First-principles data

crystal & space group & functional & result \\
\hline
Sr$_{3}$Ag$_{2}$Ge$_{4}$ & C2/m, monoclinic & r2SCAN & distance between nearest germanium atoms 2.44 angstrom; d$_{NN}$(Ag–Ge) 2.54 angstrom; d$_{NN}$(Sr–Ge) 3.39 angstrom \\
KLaP$_{4}$O$_{12}$ & P2$_{1}$, monoclinic & r2SCAN & d$_{NN}$(P–O) 1.49 angstrom; d$_{NN}$(La–O) 2.43 angstrom; d$_{NN}$(K–O) 2.81 angstrom \\
Ca$_{3}$Pd$_{2}$Al$_{9}$ & Immm, orthorhombic & r2SCAN & d$_{NN}$(Pd–Al) 2.59 angstrom; distance between nearest aluminum atoms 2.63 angstrom; d$_{NN}$(Ca–Al) 3.13 angstrom \\
Hf$_{2}$Fe$_{2}$Ir$_{2}$ZnAl & P$\bar{4}$m2, tetragonal & r2SCAN & d$_{NN}$(Hf–Ir) 2.67 angstrom; d$_{NN}$(Ir–Al) 2.67 angstrom; d$_{NN}$(Hf–Fe) 2.69 angstrom; d$_{NN}$(Fe–Zn) 2.70 angstrom \\
SrZn$_{2}$Al & Pnma, orthorhombic & r2SCAN & distance between nearest zinc atoms 2.51 angstrom; d$_{NN}$(Zn–Al) 2.58 angstrom; d$_{NN}$(Sr–Zn) 3.29 angstrom \\
terbium rhodium boride (TbRh₃B₂) & P6/mmm, No. 191 & r2SCAN & d$_{NN}$(Rh–B) 2.20 angstrom; d$_{NN}$(Tb–B) 3.11 angstrom \\
Pd$_{6}$Pt$_{2}$Sn & C2/m, monoclinic & r2SCAN & distance between nearest platinum atoms 2.74 angstrom; d$_{NN}$(Pd–Pt) 2.76 angstrom; d$_{NN}$(Pd–Sn) 2.77 angstrom \\
BaPd$_{6}$In$_{4}$ & P$\bar{6}$m2, hexagonal & r2SCAN & d$_{NN}$(Pd–In) 2.70 angstrom; d$_{NN}$(Ba–In) 3.43 angstrom \\
BiSb$_{2}$ & Cm, monoclinic & r2SCAN+rVV10 & distance between nearest antimony atoms 2.90 angstrom; d$_{NN}$(Bi–Sb) 2.99 angstrom \\
Ag$_{3}$InGa$_{9}$ & C2/m, monoclinic & r2SCAN & distance between nearest silver atoms 2.67 angstrom; d$_{NN}$(Ag–Ga) 2.67 angstrom; distance between nearest gallium atoms 2.68 angstrom; d$_{NN}$(Ag–In) 3.26 angstrom \\
Fe$_{2}$NiPt & I$\bar{4}$m2, tetragonal & r2SCAN & d$_{NN}$(Fe–Ni) 2.60 angstrom; d$_{NN}$(Fe–Pt) 2.60 angstrom \\
Li$_{4}$CoF$_{7}$ & Imm2, orthorhombic & r2SCAN+U & d$_{NN}$(Li–F) 1.76 angstrom; d$_{NN}$(Co–F) 1.92 angstrom \\